compound, symmetry, case, observed, method, remark, result
RbCdZrF7, Cmcm, "Bi substituting for Cd, 1 in 4", -, GGA-PBEsol, doubtful: two programs disagree under PBEsol, largest spin moment on one atom 0.232 μB
tetragonal GaIn5S8, #82, "neutral In_i defect, 28-atom cell", -, MVS, -, density of states within about 0.4 eV of the Fermi level 0.222 states/eV per atom
tetragonal CInScTi2, #123, "neutral C_i defect, 30-atom cell, from the pure elements", -, r2SCAN+SOC, doubtful: it includes the strain energy of another functional's geometry, formation energy -0.61 eV
(100)-oriented tetragonal Ag2CuMg surface, #139, 6.0 Å film, -, HSE03, -, work function 4.10 eV
monoclinic MgO (magnesium oxide), #8, -, "MgO (phase not stated): band gap = 7.8 eV (bulk value, approximate)", HSE, -, calculated band gap 5.20 eV
trigonal CrSe4Te2W2, #156, "As_Se defect (site 1 of 4), 1 in 16", -, HSE, "doubtful: the moment doesn't fit the electron count, so bands are partly filled on this k-mesh", calculated gap between filled and empty levels 0.000 eV; net spin moment of the cell 12.5 μB; largest spin moment on one atom 3.325 μB
CrO2, Pnma, "S substituting for O (site 2 of 2), 6.25% S", -, DFT-LDA, -, density of states within about 0.4 eV of the Fermi level 0.403 states/eV per atom; spin polarisation near the Fermi level 97.32 %; net spin moment of the cell 16 μB; largest spin moment on one atom 2.094 μB
trigonal Mo3S6Se2V, #156, "neutral O_i defect, 36-atom cell", -, vdW-DF2, "doubtful: the cells may differ in a second way, such as a distortion that only some of them made, so their differences needn't come from the stated change", density of states within about 0.4 eV of the Fermi level 0.202 states/eV per atom; spin polarisation near the Fermi level -20.89 %; net spin moment of the cell 2.431 μB; largest spin moment on one atom 0.665 μB
(11-20)-oriented rhombohedral GeNiSr2 surface, #160, 10.5 Å film, -, DFT-LDA, -, density of states within about 0.2 eV of the Fermi level 0.918 states/eV per atom
orthorhombic La3O7Rh, #63, -, -, PBEsol+SOC, -, net magnetic moment 0.18 μB per atom
rhombohedral TaS2 (tantalum disulfide), #166, "Li_Ta defect, 1 in 8", -, r2SCAN+rVV10, doubtful, density of states within about 0.4 eV of the Fermi level 0.325 states/eV per atom
(100)-oriented orthorhombic AlRu3Sc2 surface, #65, 10.8 Å film, -, r²SCAN, -, surface energy 2.15 J/m²
monoclinic La4PtS2Se, #10, "Te_Se defect, 1 in 4", -, r²SCAN, -, substitution energy 1.17 eV
PbSn4Te5, C2/m, "Ag substituting for Sn (site 2 of 2), 1 in 12", -, rev-vdW-DF2, doubtful: it includes the strain energy of another functional's geometry, substitution energy 0.87 eV
rhombohedral Ge2IrNi6RuSi6, #146, -, -, r²SCAN, -, density of states within about 0.4 eV of the Fermi level 0.312 states/eV per atom; energy of mixing from RuNi3GeSi3 and IrNi3GeSi3 in the R3 structure -2.637 meV/atom
Ti4CoPt3Si4, Pm, "neutral Ti-on-Pt antisite (site 3 of 3), 24-atom cell", -, HISS, -, density of states within about 0.4 eV of the Fermi level 0.367 states/eV per atom
monoclinic As2Rh2Sr, #14, -, -, MACE-MPA-0 (machine-learned potential), -, formation energy -0.79 eV per atom
tetragonal AuMoTi2, #123, -, -, GGA-PBEsol, -, density of states within about 0.4 eV of the Fermi level 0.851 states/eV per atom
cubic NiPdSb, #216, "Pb_Sb defect, 1 in 8", -, optB86b-vdW, doubtful: it includes the strain energy of another functional's geometry, substitution energy 0.75 eV
(11-20)-oriented rhombohedral Cd2Hg2MgTe5 surface, #160, 9.2 Å film, -, MS1, -, ionization potential 5.28 eV
monoclinic PtSSe3Zr, #8, "two-dimensional crystal, 1 layer", -, HSE06+D3, -, calculated band gap 1.34 eV
(101)-oriented tetragonal MnRh4Ti5 surface, #123, 5.8 Å film, -, r²SCAN, -, work function 3.77 eV
(110)-oriented tetragonal Co3Hf2Zr surface, #123, 4.4 Å film, -, HSE, -, calculated band gap 0.00 eV
CoNiCu2, C2/m, -, -, PBEsol+DMFT, -, calculated band gap 0.00 eV
orthorhombic O4TiZr2, #69, -, -, r2SCAN+rVV10, -, density of states within about 0.4 eV of the Fermi level 0.328 states/eV per atom
Pb8Se3Te5, P2/m, -, -, r²SCAN, -, mean distance from Te to its 6 nearest neighbours 3.237 Å
(110)-oriented cubic AlCuPdZn surface, #216, 4.2 Å film, -, BEEF-vdW, "doubtful: the k-mesh, or the interpolation on it, may be too coarse", work function 4.77 eV
orthorhombic MoP2 (molybdenum diphosphide), #36, "Sb_Mo defect, 1 in 12", -, r²SCAN, -, lattice constant a 3.212 Å; lattice constant b 11.29 Å; lattice constant c 5.042 Å; mean distance from the doped site to its 7 nearest neighbours 2.702 Å; change in volume per atom 3.210 %
(001)-oriented tetragonal potassium borohydride surface, -, 16.3 Å film, -, r²SCAN, -, surface energy 0.14 J/m²
trigonal AgCl6FrSn, #149, -, -, r2SCAN+SOC, -, volume 35.5 Å³ per atom
HIOPb, -, "P_O defect in a sheet, 16.7% P", -, HSE, -, ionization potential 5.81 eV
La2PtGe3, Pmm2, "K substituting for La (next to 8 Ge and 4 Pt), 1 in 8", -, HSE, -, density of states within about 0.4 eV of the Fermi level 0.304 states/eV per atom